ordered Hf0.5Zr0.5O2 (space group Pc), aluminum on the zirconium site neighboring fluorine on the oxygen site, polar orthorhombic phase, Hf and Zr in alternate (001) planes, charge +1, spin 1/2, on the O site with 2 Hf and 1 Zr at a mean 2.11 Å, about C1 symmetry, nucleus: O with 1 Al at 1.97 Å, 1 Zr at 2.08 Å, 1 Hf at 2.23 Å and 1 O at 2.27 Å, 2.27 Å from the atom with the most spin by hybrid DFT (HSE06) (remark: a lower, rearranged state exists) → isotropic hyperfine parameter a for ¹⁷O -53.4 MHz, ¹⁷O dipolar hyperfine coupling T (A∥ = a_iso + 2T) -41.8 MHz, eQV_zz/h at the ¹⁷O nucleus -3.20 MHz, asymmetry parameter of the electric-field-gradient (EFG) tensor 0.30, N↑ − N↓ in the atom's Voronoi cell 0.251 electrons, s-projected spin magnetization within the atom's PAW sphere 0.008 electrons
amorphous SiO2 surface carrying 4.1 × 10¹⁴ OH/cm², band of the bend of OH bonded to Si (mixed with the Si-O stretch of OH bonded to Si; the 2nd highest in wavenumber of 3 such; one mode per cell) at the reacting site before the step (O)2Hf(NEtMe)2* + H2O → (O)2Hf(NEtMe)(OH)* + HNEtMe (earlier: Hf(NEtMe)4 binds at O-H and loses NEtMe as HNEtMe, then the grafted group loses NEtMe as HNEtMe to another O-H), 1.5 nm² surface cell by DFT-PBEsol (remark: not checked against measurements; one small patch, and a learned potential made the glass) → out-of-plane IR intensity per cell 17 km/mol
hexagonal La2O3(0001) with no adsorbates, etch step ClF3(g) → ClF2 (on 3 La) + F (on 3 La), with the surface's La-O, La-O, La-O and O-O formed, and La-O parted (ClF3 breaking its Cl-F bond), cell area 1.20 nm² by rev-vdW-DF2//r2SCAN+rVV10 (remark: not checked against measurements; other bonds change too) → E(product) − E(separated reactants) -4.11 eV
wurtzite AlN, boron on the aluminum site neighboring yttrium on the aluminum site, charge -1, spin 1/2, about Cs symmetry, nucleus: N with 1 B at 1.52 Å, 2 Al at 1.86 Å and 1 Y at 2.17 Å, 1.52 Å from the atom with the most spin by PBEsol on HSE06 geometries → a_iso(¹⁴N) 2.31 MHz, axial part b of the ¹⁴N hyperfine interaction (A∥ = a_iso + 2b) 2.21 MHz, N↑ − N↓ in the atom's Voronoi cell 0.049 electrons
(2×1)-reconstructed Si(100) surface with each dimer atom capped by one H, surface Si atom (bonded to 3 Si, and to V of the adsorbate; 0.1 Å above the adsorbate-free surface's top heavy atom) beside the adsorbed product of the step Si-H* + V(NMe2)4 → Si-V(NMe2)3* + HNMe2, coverage 0.85 × 10¹⁴ cm⁻² by r2SCAN+rVV10 (remark: the product may have lower forms) → minimum Si–Si bond length 2.37 angstrom, max. Si-Si bond distance 2.41 angstrom, Si(surface)-V(adsorbate) bond distance 2.55 angstrom
GaN (space group P63mc), N primary knock-on atom (PKA), WZ, PKA coordinated by 4 Ga, 192 atoms, 0 K, [0.19 0.81 -1 0.17] recoil, 14° to a PKA→bonded neighbor vector, impact parameter b = 0.5 Å for Ga 1.9 Å downrange, single run, E_PKA = 20.6 eV by r2SCAN molecular dynamics → recoil atom displacement after 291.63 fs 1.93 angstrom, recoil atom displacement after 438.37 fs 1.74 angstrom
ordered Mg0.125Zn0.875Se (space group F-43m), nitrogen at an interstitial site, ordered alloy by hybrid DFT (HSE06) (remark: a lower state may be missing; this method missed its lab check on levels) → ZPL (h⁺ capture at q = -1) 1.68 eV, Franck–Condon shift for hole capture at charge -1 0.82 eV, average phonon energy for hole capture in charge state -1 30 meV, ΔE_b (classical, nonradiative hole capture, q = -1) 0.23 eV, luminescence peak if a centre of charge -1 captures a hole radiatively 0.86 eV, emission FWHM at room temperature for hole capture in charge state -1 0.51 eV
Al(CH3)3* → Al(CH3)2* + CH3* on CH2CHCH2-precovered (3.3 nm⁻²) Al/Co-terminated CoAl(110), supercell area of 0.91 nm² by r2SCAN+rVV10//rev-vdW-DF2 (remark: this method puts whole depositions too far uphill; the slab's lower magnetic state isn't used) → reaction energy with each species adsorbed separately -1.01 eV
near-interface O interstitial in SiO2/Si(111), 0.7 Å into the Si from interface 1, bonded to 2 Si at charge 0 and to 2 Si at charge -2, E_F at the Si VBM, vs. O2 molecules by HISS (remark: one site in one model; its rebonding leaves an atom further out short of a bond; not checked against measurements) → formation energy (q = -1) 0.26 eV, formation energy (q = -2) 1.95 eV
amorphous In-Zn oxide (In:Zn = 2:1), Zn atom (bonded to 5 O; to 4 O without the defect; 2.64 Å from the defect) at interstitial H (charge -1; as a hydroxyl; nearest metals Zn at 2.4 Å, In at 2.5 Å, Zn at 2.6 Å, In at 2.8 Å and In at 3.1 Å) by LAK on r2SCAN geometries (remark: such values missed their lab check; a learned potential made the glass; metals trap two of the electrons, and in HSE06 such forms are almost never as stable as charge +1; includes a lasting rearrangement of the glass) → ⁶⁷Zn NQCC (C_Q) 22.7 MHz
amorphous InGaZnO4 of low density (5.53 g/cm³), O atom (bonded to 2 In, 1 Ga and 1 Zn; 2.45 Å from the defect) at an O vacancy with one H 2.2 Å away (charge -1; as H on metal; the missing O was bonded to 2 In and 1 Ga; the metals nearest to the vacant site are In at 1.4 Å, In at 1.9 Å, Ga at 2.9 Å, Zn at 3.0 Å and Ga at 3.1 Å) by HSE06 on r2SCAN geometries (remark: such values missed their lab check; a learned potential made the glass; it may ionize in a larger cell; metals trap two of the electrons, and in HSE06 such forms are almost never as stable as charge +1) → ¹⁷O QCC (C_Q) 3.14 MHz
non-crystalline In-Zn oxide of metal composition In:Zn = 5:1, O atom (neighbours In at 2.09 Å (which has 5 O), In at 2.13 Å (5 O), In at 2.20 Å (6 O), In at 2.28 Å (5 O)), undefected host, quenched structure no. 2, broadening width 1 eV, energies corrected to reproduce the experimental peak in ZnO by LAK with a full core hole on r2SCAN geometries (remark: not checked against measurements; a learned potential made the glass) → peak absorption cross section at the oxygen K edge (1st peak out of 2) 1.03 Mb, σ_peak (O K-edge, 2nd of 2 peaks) 0.87 Mb
pristine iridium (111) substrate, C atom (in C2H6N; bonded to 3 H and N; one of 2 alike) of the adsorbed product of the step Ti(NMe2)4 → Ti(NMe2)3* + NMe2*, coverage 0.98 × 10¹⁴ cm⁻² by PBEsol ΔSCF on r2SCAN+rVV10 geometries (remark: its lab check passed, but had no case like this; the product may have lower forms) → BE(C 1s) relative to the Fermi edge with single-line experimental calibration 285.04 eV
reaction Ni(dmap)2* → Ni(CH3N(CH3)CH2C(CH3)O)(dmap)* + H* on Al/Ni-terminated NiAl(110) precovered with 1.8 CH3CH(CH2)CH3 per nm², 1.64 nm² cell, dmap: 1-dimethylamino-2-propoxide by harmonic transition-state theory on optB88-vdW//rev-vdW-DF2 (remark: the same calculation in rev-vdW-DF2 missed its lab check on clean surfaces' barriers; the barrier may be far too high, as the path may not begin at the reactant's lowest pose; any barrier to entering the layer is left out; may be too fast, as any rise to the separated fragments isn't counted) → base-10 logarithm of the reaction probability per incident gas molecule at 300 °C, if not blocked by the layer 0.0
GeTe (space group R3m), polar rhombohedral structure, in compression along [2-1-10], other stresses relaxed by DFT (r2SCAN) (remark: on a k-mesh that may miss the band edges; past the first instability in r2SCAN) → calculated energy gap E_g when compressively strained by 14% 0.33 eV, calculated energy gap E_g when compressively strained by 16% 0.10 eV, calculated energy gap E_g when compressively strained by 18% 0.00 eV, calculated energy gap E_g when compressively strained by 19% 0.00 eV, calculated energy gap E_g when compressively strained by 19.5% 0.00 eV, calculated energy gap E_g when compressively strained by 20% 0.00 eV
amorphous In-Ga-Zn oxide (In:Ga:Zn = 1:3:6), Zn atom (bonded to 4 O; 2.72 Å from the defect) at an O vacancy (charge 0; the missing O was bonded to 1 Ga and 3 Zn; nearest metals Ga at 1.6 Å, Zn at 1.7 Å, Zn at 1.8 Å, Zn at 2.7 Å and Zn at 3.0 Å) by DFT (r2SCAN) (remark: not checked against measurements; a learned potential made the glass; with the core hole its sign may differ) → Zn 1s XPS binding energy shift (initial-state approximation) referenced to the mean of all Zn sites in the defect-free film 0.67 eV, Zn 1s binding energy shift in the initial-state approximation, relative to the same atom without the defect 0.29 eV